First-principles data

formula; space group; method; remark; heat of formation [eV atom⁻¹]
orthorhombic thallium gallium diselenide; I222; GGA-PBE; -; -0.3
cubic ordered Al0.75In0.25N; Pm-3m; GGA-PBE; -; -0.7
tetragonal ZnMgNa2As2; P-4m2; DFT-LDA; -; -0.5
Hf2Nb; P-3m1; GGA-PBEsol; doubtful: it includes the strain energy of another functional's geometry; 0.2
orthorhombic Ni2PtGeSi2; Pmm2; r²SCAN; -; -0.3
Cd5Zn2SSe6; R3m; GGA-PBEsol; -; -0.6
monoclinic Ti2WNbO8; Pm; RPBE; doubtful: it includes the strain energy of another functional's geometry; -2.6
tetragonal Ni2LuBaO5; P4/mmm; PBE+U; -; -2.3
half-Heusler yttrium palladium bismuthide; F-43m; vdW-DF2; -; -0.9
Cs2SnF6; Fm-3m; r2SCAN+D3(BJ); -; -3.0
orthorhombic bismuth antimonate; Cmmm; GGA-PBE; -; -1.3
HfCoPt6; P4/mmm; GGA-PBEsol; -; -0.5
orthorhombic GaInAsSb; P2221; MACE-MPA-0 (machine-learned potential); -; -0.2
tetragonal TiZrCa2O6; P4mm; GGA-PBEsol; -; -3.3
Nb9Os4Fe2; Cmm2; GGA-PBE; -; -0.2
monoclinic FePO3; C2/m; rev-vdW-DF2; not the ground state; -1.5
cubic TaZnLaSrO6; F-43m; GGA-PBE; -; -2.7
tetragonal IrRh4Fe5; P4/m; SCAN; doubtful: it includes the strain energy of another functional's geometry; -0.2
monoclinic SnGeSiO6; P2; DFT-LDA; doubtful: it includes the strain energy of another functional's geometry; -2.1
monoclinic TiSiC2; Cm; PET-OMat-S (machine-learned potential); -; -0.1
trigonal ordered AlP0.5As0.5; P3m1; PET-OMAD-S (machine-learned potential); -; -0.5
orthorhombic Ta3ZrSi4; Pmm2; GGA-PBE; -; -0.3
MnP-type PdGe; Pnma; TPSS; doubtful: it includes the strain energy of another functional's geometry; -0.5
orthorhombic CaMg4O5; Immm; SevenNet-l3i5+D3(BJ) (machine-learned potential); -; -2.8